Computed values

r2SCAN meta-GGA run on Zn2SnO4 (P4122) with F on 6.25% of the O sites (3.1×10²¹ cm⁻³), periodic array of neutral dopants, site beside 3 Zn and 1 Sn, at the undoped r2SCAN lattice, site symmetry 1, no spin-orbit coupling (remark: not checked against measurements; another form is close in energy, and other methods may prefer it) finished: shift on doping of the lowest level into which the valence band edge splits = -0.053 eV, spectral weight of the lowest level into which the valence band edge splits = 43 %, shift on doping of the second-lowest level into which the valence band edge splits = 0.053 eV, spectral weight of the second-lowest level into which the valence band edge splits = 32 %
r2SCAN meta-GGA run on In-doped diamond (Fd-3m) with [In] = 2.8×10²¹ cm⁻³ (1.56 at.% on C sites), periodic array of neutral dopants, at the undoped r2SCAN lattice, no spin-orbit coupling (remark: not checked against measurements; the valence band edge is ill-defined) finished: shift on doping of the lowest level into which the valence band edge splits (majority spin) = -0.789 eV, spectral weight of the lowest level into which the valence band edge splits (majority spin) = 54 %, shift on doping of the second-lowest level into which the valence band edge splits (majority spin) = 0.991 eV, spectral weight of the second-lowest level into which the valence band edge splits (majority spin) = 41 %
LAK on r2SCAN geometries run on Mg-substituted 3C-SiC (F-43m) at a doping level of 1.5×10²¹ atoms/cm³ (3.12% of Si lattice positions), periodic array of neutral dopants, at the undoped r2SCAN lattice, no spin-orbit coupling (remark: not checked against measurements; its carriers are neither clearly free nor bound; the valence band edge is ill-defined) finished: shift on doping of the lowest level into which the valence band edge splits (minority spin) = -0.221 eV, spectral weight of the lowest level into which the valence band edge splits (minority spin) = 62 %, shift on doping of the second-lowest level into which the valence band edge splits (minority spin) = 0.624 eV, spectral weight of the second-lowest level into which the valence band edge splits (minority spin) = 36 %
r2SCAN meta-GGA run on InAs (F-43m) with Mn on 3.12% of the In sites (5.6×10²⁰ cm⁻³), periodic array of neutral dopants, at the undoped r2SCAN+rVV10 lattice, no spin-orbit coupling (remark: not checked against measurements) finished: shift on doping of the lowest level into which the valence band edge splits (majority spin) = -0.526 eV, spectral weight of the lowest level into which the valence band edge splits (majority spin) = 11 %, shift on doping of the second-lowest level into which the valence band edge splits (majority spin) = 0.175 eV, spectral weight of the second-lowest level into which the valence band edge splits (majority spin) = 88 %
r2SCAN meta-GGA run on MgZnO2 (Pmc2₁) with 12.5% Mo substitution for Mg (2.6×10²¹ cm⁻³), ordered alloy, periodic array of neutral dopants, at the undoped r2SCAN lattice, site symmetry 1, no spin-orbit coupling (remark: not checked against measurements; the host is distorted throughout the cell; another form is close in energy, and other methods may prefer it) finished: shift on doping of the lowest level into which the valence band edge splits (minority spin) = -0.442 eV, spectral weight of the lowest level into which the valence band edge splits (minority spin) = 17 %, shift on doping of the second-lowest level into which the valence band edge splits (minority spin) = 0.039 eV, spectral weight of the second-lowest level into which the valence band edge splits (minority spin) = 54 %
LAK on r2SCAN+rVV10 geometries run on Sn-doped 2H-WSe2 (P63/mmc) with 4.17% of W sites substituted (6.7×10²⁰ cm⁻³), bulk layered crystal, periodic array of neutral dopants, at the undoped r2SCAN+rVV10 lattice, site symmetry -6m2, no spin-orbit coupling (remark: not checked against measurements; another form is close in energy, and other methods may prefer it; the valence band edge is ill-defined) finished: shift on doping of the lowest level into which the valence band edge splits (minority spin) = -0.221 eV, spectral weight of the lowest level into which the valence band edge splits (minority spin) = 56 %, shift on doping of the second-lowest level into which the valence band edge splits (minority spin) = 0.137 eV, spectral weight of the second-lowest level into which the valence band edge splits (minority spin) = 31 %
LAK on r2SCAN geometries run on In2O3 (Ia-3) with Ta on 1.56% of the In sites (4.8×10²⁰ cm⁻³), periodic array of neutral dopants, site beside 6 O, at the undoped r2SCAN lattice, site symmetry 2, no spin-orbit coupling (remark: not checked against measurements; another form is close in energy, and other methods may prefer it) finished: shift on doping of the lowest level into which the valence band edge splits = -0.195 eV, spectral weight of the lowest level into which the valence band edge splits = 20 %, shift on doping of the second-lowest level into which the valence band edge splits = -0.002 eV, spectral weight of the second-lowest level into which the valence band edge splits = 75 %